Computed values

According to r2SCAN, LaAgGa6 [P4/mmm, #123] has a La 5d electron count per atom (filled states) of 2.1, a La 5d-band center vs. EF (occupied states) of -2.75 eV, a La 4f electron count per atom (filled states) of 0.2, a La 4f-band center vs. EF (occupied states) of -1.44 eV, an Ag 4d electron count per atom (filled states) of 9.6 and an Ag 4d-band center vs. EF (occupied states) of -6.04 eV.
According to r2SCAN, Sc2Zn2Sn [P4/mbm, #127] has a Sn 5p electron count per atom (filled states) of 3.7 and a Sn 5p-band center vs. EF (occupied states) of -3.03 eV.
At the r2SCAN level, Ba5V3O12F [P63/m] shows a Ba 5p electron count per atom (filled states) of 5.9, a centroid of the occupied Ba 5p PDOS (E_VBM = 0) of -9.75 eV, a V 3d electron count per atom (filled states) of 3.0, a centroid of the occupied V 3d PDOS (E_VBM = 0) of -2.45 eV, an O 2p electron count per atom (filled states) of 5.0 and a centroid of the occupied O 2p PDOS (E_VBM = 0) of -1.41 eV.
According to r2SCAN, CaRhAs [P213] has a Rh 4d electron count per atom (filled states) of 8.6, a Rh 4d-band center vs. EF (occupied states) of -2.46 eV, an As 4s electron count per atom (filled states) of 1.6, an As 4s-band center vs. EF (occupied states) of -11.59 eV, an As 4p electron count per atom (filled states) of 3.9 and an As 4p-band center vs. EF (occupied states) of -3.71 eV.
According to r2SCAN, La3NiAl4 [Pmmn, #59] has an Al 3p electron count per atom (filled states) of 2.1 and an Al 3p-band center vs. EF (occupied states) of -2.26 eV.
According to r2SCAN, La4ScZn [P4/mmm] has a La 5d electron count per atom (filled states) of 2.5, a La 5d-band center vs. EF (occupied states) of -1.01 eV, a La 4f electron count per atom (filled states) of 0.1, a La 4f-band center vs. EF (occupied states) of -0.66 eV, a Sc 3d electron count per atom (filled states) of 1.6 and a Sc 3d-band center vs. EF (occupied states) of -0.70 eV.
At the r²SCAN+rVV10 level, C11H14AuCl4NOS [P-1, #2] shows a N 2p electron count per atom (filled states) of 3.5, a centroid of the occupied N 2p PDOS (E_VBM = 0) of -6.63 eV, a H 1s electron count per atom (filled states) of 0.7, a centroid of the occupied H 1s PDOS (E_VBM = 0) of -5.12 eV, an Au 5d electron count per atom (filled states) of 9.0 and a centroid of the occupied Au 5d PDOS (E_VBM = 0) of -3.81 eV.
According to r2SCAN, TbNi4Cd [F-43m, #216] has a Tb 5d electron count per atom (filled states) of 2.8, a Tb 5d-band center vs. EF (occupied states) of -2.65 eV, a Ni 3d electron count per atom (filled states) of 8.9, a Ni 3d-band center vs. EF (occupied states) of -1.71 eV, a Cd 4d electron count per atom (filled states) of 9.9 and a Cd 4d-band center vs. EF (occupied states) of -9.13 eV.
At the r²SCAN+rVV10 level, CaBi2Te4 [R-3m] shows a Bi 6s electron count per atom (filled states) of 2.0, a centroid of the occupied Bi 6s PDOS (E_VBM = 0) of -10.80 eV, a Bi 6p electron count per atom (filled states) of 2.5, a Te 5s electron count per atom (filled states) of 1.9, a centroid of the occupied Te 5s PDOS (E_VBM = 0) of -10.62 eV and a Te 5p electron count per atom (filled states) of 4.6.
According to r²SCAN+rVV10, AlPS4 [P-42c, #112] has an Al 3p electron count per atom (filled states) of 1.6, a P 3p electron count per atom (filled states) of 2.8, a S 3p electron count per atom (filled states) of 4.5 and a centroid of the occupied S 3p PDOS (E_VBM = 0) of -2.49 eV.
At the r²SCAN+rVV10 level, InGeS3 [C2/m, #12] shows an In 5s electron count per atom (filled states) of 1.1, a centroid of the occupied In 5s PDOS (E_VBM = 0) of -5.29 eV, an In 5p electron count per atom (filled states) of 1.6, a Ge 4s electron count per atom (filled states) of 1.2, a centroid of the occupied Ge 4s PDOS (E_VBM = 0) of -10.56 eV and a Ge 4p electron count per atom (filled states) of 2.2.
At the r2SCAN level, ScNb2Mn3 [P4/mmm, #123] shows a Sc 3d electron count per atom (filled states) of 1.8, a Sc 3d-band center vs. EF (occupied states) of -1.53 eV, a Nb 4d electron count per atom (filled states) of 4.5, a Nb 4d-band center vs. EF (occupied states) of -2.25 eV, a Mn 3d electron count per atom (filled states) of 5.6 and a Mn 3d-band center vs. EF (occupied states) of -2.60 eV.
At the r2SCAN level, TlPb4Sb3O13 [R3m, #160] shows a Pb 6p electron count per atom (filled states) of 1.0, a centroid of the occupied Pb 6p PDOS (E_VBM = 0) of -2.92 eV, a Sb 5s electron count per atom (filled states) of 0.7, a centroid of the occupied Sb 5s PDOS (E_VBM = 0) of -8.24 eV, a Sb 5p electron count per atom (filled states) of 1.1 and a centroid of the occupied Sb 5p PDOS (E_VBM = 0) of -4.84 eV.
According to r²SCAN+rVV10, RbMnSbSe3 [Cmc21] has a Sb 5p electron count per atom (filled states) of 2.4, a Se 4p electron count per atom (filled states) of 4.8 and a centroid of the occupied Se 4p PDOS (E_VBM = 0) of -2.60 eV.
According to r2SCAN, BaPdAl3 [Cmcm, #63] has a Ba 5p electron count per atom (filled states) of 5.9, a Ba 5p-band center vs. EF (occupied states) of -13.03 eV, a Pd 4d electron count per atom (filled states) of 9.4, a Pd 4d-band center vs. EF (occupied states) of -3.23 eV, an Al 3p electron count per atom (filled states) of 2.3 and an Al 3p-band center vs. EF (occupied states) of -2.48 eV.
At the r2SCAN level, Sc4MgHf [P4/mmm] shows a Sc 3d electron count per atom (filled states) of 1.9, a Sc 3d-band center vs. EF (occupied states) of -0.94 eV, a Hf 5d electron count per atom (filled states) of 3.2 and a Hf 5d-band center vs. EF (occupied states) of -1.12 eV.
At the r2SCAN level, AgGa6Al5 [C2/m, #12] shows an Ag 4d electron count per atom (filled states) of 9.7, an Ag 4d-band center vs. EF (occupied states) of -5.60 eV, a Ga 4s electron count per atom (filled states) of 1.2, a Ga 4s-band center vs. EF (occupied states) of -6.03 eV, a Ga 4p electron count per atom (filled states) of 2.1 and a Ga 4p-band center vs. EF (occupied states) of -4.02 eV.
At the r²SCAN+rVV10 level, Ba3SbO [Cmcm, #63] shows an O 2p electron count per atom (filled states) of 5.3 and an O 2p-band center vs. EF (occupied states) of -3.58 eV.
According to r²SCAN+rVV10, RaLaCuTe3 [Cmcm] has a La 5d electron count per atom (filled states) of 2.0, a La 4f electron count per atom (filled states) of 0.2, a centroid of the occupied La 4f PDOS (E_VBM = 0) of -1.19 eV, a Cu 3d electron count per atom (filled states) of 9.8, a centroid of the occupied Cu 3d PDOS (E_VBM = 0) of -1.79 eV and a Te 5s electron count per atom (filled states) of 1.8.
At the r2SCAN level, Ca2Zn3Ga [Cm, #8] shows a Zn 3d electron count per atom (filled states) of 10, a Zn 3d-band center vs. EF (occupied states) of -7.32 eV, a Ga 4s electron count per atom (filled states) of 1.6, a Ga 4s-band center vs. EF (occupied states) of -6.17 eV, a Ga 4p electron count per atom (filled states) of 3.6 and a Ga 4p-band center vs. EF (occupied states) of -1.98 eV.
According to r2SCAN, AgCdGaF6 [P-31c, #163] has a Ga 4p electron count per atom (filled states) of 0.5, a centroid of the occupied Ga 4p PDOS (E_VBM = 0) of -5.23 eV, a F 2p electron count per atom (filled states) of 5.6 and a centroid of the occupied F 2p PDOS (E_VBM = 0) of -4.05 eV.
At the r²SCAN+U level, CuPtAsO6 [C2/c, #15] shows a Cu 3d electron count per atom (filled states) of 9.1, a Cu 3d-band center vs. EF (occupied states) of -3.88 eV, a Pt 5d electron count per atom (filled states) of 7.4, a Pt 5d-band center vs. EF (occupied states) of -4.29 eV, an As 4s electron count per atom (filled states) of 0.7 and an As 4s-band center vs. EF (occupied states) of -9.82 eV.
At the r²SCAN+U level, VSbF5 [C2/c, #15] shows a V 3d electron count per atom (filled states) of 3.4, a centroid of the occupied V 3d PDOS (E_VBM = 0) of -0.80 eV, a Sb 5s electron count per atom (filled states) of 1.7, a centroid of the occupied Sb 5s PDOS (E_VBM = 0) of -8.44 eV, a Sb 5p electron count per atom (filled states) of 1.1 and a centroid of the occupied Sb 5p PDOS (E_VBM = 0) of -7.52 eV.
At the r2SCAN level, Li2Sn(OH)6 [P21/c, #14] shows a Sn 5s electron count per atom (filled states) of 0.7, a centroid of the occupied Sn 5s PDOS (E_VBM = 0) of -6.43 eV, a Sn 5p electron count per atom (filled states) of 1.0, a centroid of the occupied Sn 5p PDOS (E_VBM = 0) of -3.83 eV, an O 2p electron count per atom (filled states) of 5.1 and a centroid of the occupied O 2p PDOS (E_VBM = 0) of -2.10 eV.